Calculated properties

compound; symmetry; system; theory; computed E_gap [eV]
LiYS2; I41/amd; ε_biax = -0.8% in the (001) plane; GGA-PBEsol; 1.80